Calculated properties

DFT (r2SCAN) run on Mg2AuGa8 (space group P4/mmm) finished: unscreened free-carrier plasma energy ħω_p = 7.58 eV, lowest principal unscreened plasma frequency = 6.87 eV, lowest plasmon excitation energy = 13.86 eV, −Re(ε)/Im(ε) at a wavelength of 633 nm = 1.2, total solar absorptance of an opaque surface = 16 %, luminous transmittance T_lum for a 10 nm thin film = 11 %